r²SCAN predicts that an In atom (bonded to 6 O; to 5 O without the defect; 3.39 Å from the defect) at interstitial H (charge +1; as a hydroxyl; nearest metals Ga at 2.4 Å, Zn at 2.5 Å, Zn at 2.7 Å, Zn at 2.8 Å and Ga at 2.9 Å) in amorphous InGaZnO4 (a-InGaZnO4) (remark: not checked against measurements; a learned potential made the glass; includes a lasting rearrangement of the glass; without the cell's charged background, about 0.2 eV higher per unit of positive charge; with the core hole its sign may differ) has an initial-state In 1s core-level shift (CLS) from the mean In binding energy in the defect-free film of 0.09 eV and an initial-state In 1s core-level shift (CLS) from the same atom's binding energy in the pristine structure of 0.12 eV.